Calculated properties

intermetallic NiAl in Pm-3m, no. 221, freestanding nanowire (growth direction [110], diameter 1.15 nm), modeled as a periodic Al₁₈Ni₁₈ cell of 36 atoms / RPBE on rescaled r2SCAN geometries (remark: this method missed its lab check on elements' work functions) / work function Φ: 4.33 eV
H-covered Al(111) at a coverage of 7.3 H atoms/nm², starting from the clean surface, surface unit cell of 0.83 nm² / RPBE//r2SCAN+rVV10 (remark: a rebuilt layer, which a real surface needn't reach; r2SCAN+rVV10 missed its lab check on level shifts) / WF: 4.14 eV / work function shift with respect to the unmodified surface: 0.12 eV
Cl-covered Pd(110) at a coverage of 14.0 Cl atoms/nm², starting from the clean surface, surface unit cell of 0.86 nm² / RPBE//r2SCAN+rVV10 (remark: a rebuilt layer, which a real surface needn't reach; its electronic state is in doubt; r2SCAN+rVV10 missed its lab check on level shifts; r2SCAN+rVV10's magnetism here may be an artefact) / WF: 5.91 eV / work function shift with respect to the unmodified surface: 1.35 eV
TaN in P-6m2, free-standing 0.43 nm thick (0001) film, 3 atomic layers, both faces Ta-terminated / RPBE on rescaled r2SCAN geometries (remark: this method missed its lab check on elements' work functions) / work function Φ: 4.79 eV